First-principles data

| Crystal | Space group | Case | Method | Remark | Surface energy σ [J/m2] |
|---|---|---|---|---|---|
| (010)-oriented Rb₂Te₂ surface | Pbam | - | r2SCAN+rVV10 | - | 0.24 |
| (331)-oriented fluorite-type PtAl₂ surface | - | - | r²SCAN | - | 1.49 |
| Pt2Si3 | P63/mmc | (0001) surface | r²SCAN | - | 1.29 |
| (001)-oriented beta-BiAsO₄ surface | - | - | r²SCAN | - | 0.61 |
| K2BiF5 | Pnma | (310) surface | r2SCAN+rVV10 | - | 0.37 |
| (010)-oriented MgHf₂N₃ surface | Pnma | - | r²SCAN | - | 1.53 |
| (101̄2)-oriented V₂PtC surface | P6₃/mmc | - | r²SCAN | - | 2.45 |
| Al8As7P | F-43m | (311) surface | r²SCAN | - | 1.13 |
| (201̄)-oriented Zn₂Sn₂AsP₃ surface | C2 | - | r²SCAN | may be polar | 0.94 |
| (0001)-oriented Li₃TbTe₃ surface | R3̄ | - | r2SCAN+rVV10 | - | 0.34 |
| (213̄1)-oriented MnCo₃Si₄ surface | R3 | - | r²SCAN | - | 2.18 |
| (210)-oriented AlSb surface | - | - | r²SCAN | - | 0.87 |
| (001)-oriented Cu₂SiTe₃ surface | Cc | - | r2SCAN+rVV10 | may be polar | 0.52 |
| (111)-oriented Mn₂GeO₄ surface | Pbam | - | r2SCAN+U | - | 0.99 |
| Cs2WS4 | Pnma | (102) surface | r2SCAN+rVV10 | - | 0.24 |
| (110)-oriented ZrWTc₂ surface | Fm3̄m | - | r²SCAN | - | 2.77 |
| (331)-oriented As₂S₅ surface | Fdd2 | - | r2SCAN+rVV10 | perhaps lowered by a distortion | 0.33 |
| (001)-oriented LiAg₄F₅ surface | I4 | - | r2SCAN+rVV10 | - | 0.55 |
| (201)-oriented TmNiSn surface | Pnma | nonmagnetic calculation | r²SCAN | - | 1.36 |
| ErPbH | P4/nmm | (001) surface | r2SCAN+rVV10 | - | 0.95 |
| (310)-oriented HfZr₄N₅ surface | I4/m | - | r²SCAN | - | 1.58 |
| (100)-oriented scheelite-type LiBiF₄ surface | - | - | r2SCAN+rVV10 | - | 0.60 |
| (001)-oriented ScZr₉Al₂ surface | P4/mmm | - | r²SCAN | - | 1.54 |
| (101̄1)-oriented V₈Co surface | R3̄ | - | r²SCAN | - | 2.74 |
| (201̄)-oriented monoclinic SF₆ surface | - | - | r2SCAN+rVV10 | - | 0.11 |
| AgHg2GaSe4 | I-42m | (101) surface | r2SCAN+rVV10 | perhaps lowered by a distortion | 0.36 |
| Ni2Zn3Si | Fd-3m | (331) surface, no spin | r²SCAN | - | 1.64 |
| (112̄0)-oriented YPd₂B surface | P6₂22 | - | r²SCAN | - | 1.65 |
| (101̄2)-oriented Ti₃V₂Si₃ surface | P6₃/mcm | - | r²SCAN | - | 2.39 |
| (112̄8)-oriented Sr₂ZnGeSi₂ surface | P6₃/mmc | - | r²SCAN | - | 0.69 |
| Y₂O₂(O₂) | C2/m | (201) facet | r²SCAN | - | 1.08 |
| Zn2Si2As3P | C2 | (101) surface | r²SCAN | - | 0.85 |